Simulation summary

Compound & Space group & Case & Theory & Remark & Result \\
\hline
one W adatom on H/Si(100)-(2×1) with H–Si–Si–H dimers & - & - & r2SCAN+rVV10 & this method missed its lab check on metal adatoms; one such structure, met by chance & adsorption energy from the free atom, once it has entered or rearranged the surface -4.904 eV \\
4H-SiC & - & beryllium–magnesium complex (Be_{Si}–Mg_{Si}), 4H polytype, charge 0, spin 1, on the hexagonal site of Si and the hexagonal site of Si, about C1 symmetry, nucleus: Be with 3 C at 1.79 to 1.82 Å, part of the defect, 3.6 Å from the atom with the most spin & hybrid DFT (HSE06) & may be spin-contaminated & isotropic ⁹Be hyperfine coupling a -0.53 MHz; axial ⁹Be hyperfine coupling b (A∥ = a + 2b) 0.55 MHz; quadrupole coupling eQVzz/h of ⁹Be 1.47 MHz; field-gradient asymmetry η 0.11; net spin on the atom (in its Voronoi cell) -0.031 electrons; net p spin on the atom (in its PAW sphere) -0.014 electrons \\
boundary diffusion of Zr in hcp Ru along the (11-22)[1-100] symmetric tilt boundary & - & - & DFT (PBEsol) & the same calculation in r2SCAN missed its lab check & migration barrier of the pair of substitutional Zr and a vacancy on Ru sites (along [1-100]) 2.91 eV; migration barrier of the pair of substitutional Zr and a vacancy on Ru sites (along [11-2-3]) 2.32 eV \\
α-In2Se3-like monolayer In2Te3 & - & in a form with sixfold metals and the middle anion centred (AbCaB), on its own relaxed lattice & DFT (r2SCAN) & not checked against measurements & energy relative to the polar form 223.14 meV per 5-atom cell \\
cubic Sc2O3 & - & magnesium–vacancy complex (Mg_{Sc}–v_{O}), lowest-energy configuration for each charge state & DFT (r2SCAN) & not checked against measurements & lowest principal value of the elastic dipole (positive if it expands the crystal) (charge -1, Fermi level at the valence band top) -1.6 eV; middle principal value of the elastic dipole (positive if it expands the crystal) (charge -1, Fermi level at the valence band top) -0.6 eV; highest principal value of the elastic dipole (positive if it expands the crystal) (charge -1, Fermi level at the valence band top) -0.1 eV \\
wurtzite GaN & P63mc & Cd on Ga's site next to interstitial Li, in its lowest form at each charge & HSEsol & not checked against measurements & lowest principal value of the elastic dipole (positive if it expands the crystal) (charge +1, Fermi level at the valence band top) 13.9 eV; middle principal value of the elastic dipole (positive if it expands the crystal) (charge +1, Fermi level at the valence band top) 16.7 eV; highest principal value of the elastic dipole (positive if it expands the crystal) (charge +1, Fermi level at the valence band top) 17.3 eV \\
wurtzite AlN & - & germanium–hafnium complex (Ge_{Al}–Hf_{Al}), charge +1, spin 1/2, about C1 symmetry, nucleus: Al with 4 N at 1.88 to 1.89 Å, 3.16 Å from the atom with the most spin & hybrid DFT (HSE06) & this charge is never the stable one; the isotropic part lacks core polarization & principal ²⁷Al hyperfine value (smallest in size) 26.5 MHz; principal ²⁷Al hyperfine value (middle in size) 26.6 MHz; principal ²⁷Al hyperfine value (largest in size) 32.4 MHz \\
amorphous InGaZnO4 of low density (5.53 g/cm³) & - & In atom (neighbours O at 2.10, 2.10, 2.19, 2.21, 2.22 and 2.35 Å; nearest metal In at 3.23 Å; 4.65 Å from the defect) at an O vacancy with one H 2.4 Å away (charge 0; as H on metal; the missing O was bonded to 2 In and 1 Zn; the metals nearest to the vacant site are In at 1.9 Å, In at 2.3 Å, Zn at 2.4 Å, In at 3.2 Å and Zn at 3.3 Å) & HSE06 on r2SCAN geometries & a learned potential made the glass; this form is never the stable one in HSE06 & net s spin on the atom (in its PAW sphere) 0.003 electrons; net p spin on the atom (in its PAW sphere) 0.000 electrons; net d spin on the atom (in its PAW sphere) 0.001 electrons \\
a-Ga-Zn-O (cation ratio Ga:Zn = 1:5) & - & O atom (bonded to 1 Ga and 3 Zn; 2.92 Å from the defect) at an O vacancy (charge 0; the missing O was bonded to 1 Ga and 3 Zn; nearest metals Zn at 1.4 Å, Zn at 1.8 Å, Zn at 1.9 Å, Ga at 3.0 Å and Zn at 3.4 Å) & HSE06 on r2SCAN geometries & such values missed their lab check; a learned potential made the glass; includes a lasting rearrangement of the glass & quadrupole coupling C_Q of ¹⁷O -4.45 MHz \\
Si32C16O48H32 model of organosilicate glass (SiCOH) in which one bridge in four is CH2 & - & reaction Si-O + CH3OH → Si-OCH3 + H-O of one molecule with one Si-O bond, one 1.64 Å bond chosen for a low-energy final state, first coordination shell 3 O + 1 C around the attacked Si and 2 Si around the leaving O, whose bond angle is 135° & r2SCAN+rVV10 & barely checked against measurements; the glass is a bond-switching model; probably about 0.2 eV too low, to judge by coupled cluster on molecules & transition-state energy (relative to the free gas and the empty glass) 1.14 eV; activation barrier (from the molecule's lowest state beside the bond) 1.62 eV \\
amorphous HfO2 with 6.7 OH per nm² & - & reaction O-H* + AlMe2Cl → O-AlMeCl* + CH4 (first ligand exchange), 1.19 nm² cell & HSE06-D3(BJ)//r2SCAN+rVV10 & r2SCAN+rVV10 missed its lab check on barriers; one patch of a glass that a learned potential made; other bonds change too & activation barrier (from the adsorbed state) 0.73 eV; transition-state energy (relative to the separated reactants) -1.47 eV; reverse barrier (from the adsorbed products) 2.14 eV \\
RhAl & Pm-3m & P trapped at a vacancy of Al, P next to 8 Rh and 6 Al & RPBE on rescaled r2SCAN geometries & not checked against measurements; the small cell strains the interstitial, raising its energy & binding energy of interstitial P to the vacancy (positive if they attract, without zero-point energy) 4.38 eV; binding energy of interstitial P to the vacancy (positive if they attract, with zero-point energy from r2SCAN) 4.42 eV \\
ZrSiO4 & I41/amd & N on O's site next to P on Si's site, charge 0, Cs symmetry, local vibrational mode: the 2nd highest of 2, in a phonon gap & DFT (r2SCAN) & may lie within the host's longitudinal optical band & share of the mode's kinetic energy (on the defect's P) 0.24; share of the mode's kinetic energy (on the defect's N) 0.23; share of the mode's kinetic energy (on an O 1.57 Å from the defect's P, the higher in share of 2 such) 0.10; share of the mode's kinetic energy (on an O 1.57 Å from the defect's P, the lower in share of 2 such) 0.10; share of the mode's kinetic energy (on an O 1.56 Å from the defect's P) 0.08; angle of the motion from the c axis (for the defect's P) 1 degrees \\
carbon-doped c-BN (F-43m) (C on 3.12% of N sites, 2.7×10²¹ C atoms per cm³) & - & neutral impurities periodically arranged on sites of -43m symmetry, undoped crystal's r2SCAN cell dimensions, no spin-orbit interaction & TASK on r2SCAN geometries & not checked against measurements; another form is close in energy, and other methods may prefer it & shift of the valence band edge on doping (aligned at the host's cores) 0.380 eV; spectral weight kept by the valence band edge 84 %; share of the valence band edge on C 11 %; shift of the conduction band edge on doping (aligned at the host's cores) 0.117 eV; spectral weight kept by the conduction band edge 99 %; share of the conduction band edge on C 0.9 % \\
Al(CH3)2Cl* → Al(CH3)Cl* + CH3* on PF3-precovered (2.9 nm⁻²) Al/Ir-terminated IrAl(110) & - & cell cross-section 1.02 nm^2 & optB88-vdW//rev-vdW-DF2 & the same calculation in rev-vdW-DF2 missed its lab check on clean surfaces' barriers; the saddle has no imaginary mode on a rigid slab & energy of the transition state relative to the gas-phase reactant -1.40 eV \\
Ir & Fm-3m & (111) cleavage through a layer of substitutional Ca on Ir sites, Γ_Ca = 3.91 nm⁻² (1 per 4 primitive 2D cells), cell charge q = 0, cut between atomic planes spaced by 2.22 Å, post-cleavage state with Ca on the geometry-optimized surface & DFT (r2SCAN) & - & work function (of the face with Ca) 2.96 eV \\
splitting of surface-bound SiHCl3 into adsorbed SiHCl2 and one chlorine adatom on the silicon-terminated (110) face of Mo3Si precovered with 14.8 fluorine atoms per square nanometer & - & cell cross-section 1.35 nm^2 & rev-vdW-DF2 & this method missed its lab check on clean surfaces' barriers; the layer has a lower arrangement that the search missed; the barrier may be too high, as the path starts above the reactants' lowest state; the surface itself rearranges; counts from the reactant's rearranged layer; the top may be too high, as its layer is in a higher form than the reactant's; may include a further rebuilding of the surface; a lower path may have been missed & energy of the transition state relative to the gas-phase reactant 3.16 eV \\
a-In-Ga-O (cation ratio In:Ga = 2:1) & - & Ga atom (bonded to 4 O at 1.80 to 1.89 Å) (the lower in coupling of 2 such), quenched sample no. 6, free of defects & DFT (r2SCAN) & such values missed their lab check; a learned potential made the glass & quadrupole coupling C_Q of ⁷¹Ga 16.8 MHz; field-gradient asymmetry η 0.60 \\
substitutional Zn on an Hf site near the amorphous HfO2/amorphous InGaZnO4 interface & - & at a depth of 1.3 Å in amorphous HfO2 from interface 2, 6-fold coordinated by O & hybrid DFT (HSE06) & one site in one model; this method missed its lab check & isotropic O-17 hyperfine coupling of the atom with the most spin (charge state +1) -66.3 MHz \\
uncharged 180° domain wall in an SnS-type monolayer of GeSe & - & at -2% strain along the armchair axis with the other axis held, started between two rows, two walls per 10 cells & r2SCAN+rVV10 & not checked against measurements; the wall may be at a saddle, and functionals differ widely & wall energy (negative if stripes are preferred) 155.07 meV/Å; wall width (from the steepest gradient between rows) 3.7 Å; peak polar displacement between the walls as a share of the uniform layer's 1.02 \\
amorphous In-Ga-Zn oxide (In:Ga:Zn = 10:1:1) & - & Ga atom (bonded to 5 O at 1.84 to 2.21 Å), defect-free, quenched sample 7 & DFT (r2SCAN) & such values missed their lab check; a learned potential made the glass & quadrupole coupling C_Q of ⁷¹Ga 19.2 MHz; field-gradient asymmetry η 0.71 \\
reaction AlH2(Cp)* → AlH(Cp)* + H* on Al-terminated NiAl(100) & - & - & r2SCAN+rVV10//rev-vdW-DF2 & the same calculation in rev-vdW-DF2 missed its lab check & energy of the transition state relative to the gas-phase reactant -3.01 eV \\
isolated W_ad on Cu(111) with a 1/4 ML N adlayer & - & - & DFT (PBEsol) & not checked against measurements; the adatom is metastable, as it's lower once it enters or rearranges the surface; it may sink or react before it hops; the added element's arrangement is assumed & hopping diffusion barrier in the easiest direction 4.226 eV \\
gas-phase protolysis Cu(dmap)2 + CH3CH(CH3)OH → Cu(CH3CH(CH3)O)(dmap) + Hdmap & - & Hdmap: 1-dimethylamino-2-propanol, dmap: 1-dimethylamino-2-propoxide & PW6B95-D3(BJ)//ωB97X-D3(BJ) & the same calculation in ωB97M-V missed its lab check on transition metals' reaction enthalpies & reaction enthalpy at 298 K 82.5 kJ/mol \\
α-Al2O3 & R-3c & carbon–zinc complex (C_{Al}–Zn_{Al}), charge +3, spin 3/2, about C3 symmetry, nucleus: Al with 6 O at 1.81 to 1.98 Å, 1.94 Å from the atom with the most spin, mean of 3 alike & r2SCAN on HSE06 geometries & a state with opposed spins is lower; the ground state is unsure & quadrupole coupling eQVzz/h of ²⁷Al 7.25 MHz; net spin on the atom (in its Voronoi cell) -0.005 electrons \\
cleavage of the Si(OH)2-Si back bond (the Si-Si bond) by aqueous HF2⁻ and NH4⁺ on an edge of a ten-atom Si cluster capped with H, representing a Si(100) face & - & microsolvated by 3 additional H2O, c(preassociated etchant) = 1 mol/L, associative path & ωB97M-V/SMD//B3LYP-D4 & this method missed its lab check & electronic energy of the reactant complex relative to the separated reactants -49.6 kJ/mol; electronic energy of the first transition state relative to the separated reactants (Si-F forms) -21.7 kJ/mol; electronic energy of the first intermediate relative to the separated reactants (adduct) -31.5 kJ/mol; electronic energy of the second transition state relative to the separated reactants (Si-Si breaks) -24.5 kJ/mol; electronic energy of the second intermediate relative to the separated reactants (with the bond broken and a new group on the center) -33.7 kJ/mol; electronic energy of the third transition state relative to the separated reactants (3 H transfers) -15.8 kJ/mol \\
GaP & F-43m & in shear on (111) along [-1-12], other stresses relaxed & DFT (r2SCAN) & - & stiffness of the softest long-wavelength acoustic wave (at 28% shear strain) 5.8 GPa \\
Cl interstitial in 2:1:2 (In:Ga:Zn) amorphous In-Ga-Zn oxide & - & at a site where it rests at charge -1 as a chloride ion, with Cl bonded to Zn at 2.57 Å, Ga at 2.60 Å, Zn at 2.63 Å, In at 2.66 Å, In at 2.98 Å, Fermi level at the conduction band minimum, against ½Cl2 & HSE06 (relaxed in HSE06) & a learned potential made the glass; not checked against measurements; one site in one model & formation energy (charge -1) -0.43 eV \\
TiN(100) surface, no adsorbates or surface termination groups & - & reaction AlCl3 → AlCl2* + Cl* (dissociative adsorption), periodic surface cell, 1.16 nm² & RPBE//r2SCAN+rVV10 & r2SCAN+rVV10 missed its lab check on barriers & transition-state energy (relative to the separated reactants) -0.14 eV; reverse barrier 0.48 eV \\
tetragonal GeO2 & - & nitrogen-on-oxygen substitution, net spin moment: 1 μB for charge +4, 0 μB for charge +3, metastable defect configuration for charge +3 & hybrid DFT (HSE06) & it has rearranged away from the named sites; the same atoms are lower as another defect; one charge is never the lowest (negative U); such values missed their lab check & emission width at 0 K (electron capture at charge +4) 0.72 eV \\
protonolysis reaction SiF2(CH3)2(g) + HF(g) → SiF3CH3(g) + CH4(g) & - & - & ωB97M-V//ωB97X-D3(BJ) & - & Eckart tunneling factor at the highest transition state (100 °C) 1.8; Eckart tunneling factor at the highest transition state (200 °C) 1.4; Eckart tunneling factor at the highest transition state (300 °C) 1.3; Eckart tunneling factor at the highest transition state (400 °C) 1.2 \\
elementary step SiH2Cl2(ads) → SiHCl2(ads) + H(ads) on Ni-terminated δ-Ni2Si(100) (cell axes b < a < c) at Ni precoverage of 22.9 nm⁻² & - & cell cross-section 1.05 nm^2 & r2SCAN+rVV10//rev-vdW-DF2 & the same calculation in rev-vdW-DF2 missed its lab check on clean surfaces' barriers; may include the slab's own magnetism; the saddle is mainly another motion than the bond's breaking & reverse activation barrier from the separately adsorbed products 2.24 eV; energy of the transition state relative to the gas-phase reactant -1.06 eV \\